Simulation summary

[optB88-vdW] rhombohedral ordered PbS0.6Se0.4 in R-3m, [0001] axis strained uniaxially by -4.5%: computed direct band gap = 0.443 eV
[HSE06] trigonal ordered Ge0.125Si0.875 in P3m1, -1% (10-10) biaxial strain: computed direct band gap = 1.469 eV
[PBEsol] LaInF6 in Fm-3m: computed direct band gap = 6.172 eV
[HSE06] cubic CaCd3O4 in Pm-3m: computed direct band gap = 2.419 eV